{"compound": "As vacancy near the interface of Al2O3 on cation-terminated In0.5Ga0.5As(001)", "system": "in In0.5Ga0.5As, 4.8 Å from Al2O3/In0.5Ga0.5As interface 2, lower cation-terminated In0.5Ga0.5As(001) face, site coordinated by 2 Ga and 2 In", "method": "DFT-HSE06", "remark": "one site in one model; one charge is only metastable; this method missed its lab check", "position of the vertical +1 → 0 level above the top of the valence band of In0.5Ga0.5As [eV]": 0.97, "reorganization energy in the final charge state, q = +1 → 0 [eV]": 0.21, "position of the vertical 0 → +1 level above the top of the valence band of In0.5Ga0.5As [eV]": 0.51, "reorganization energy in the final charge state, q = 0 → +1 [eV]": 0.25, "ΔQ = (Σ mi ΔR_i²)^½ between charge states +1 and 0 [amu^½ Å]": 4.7}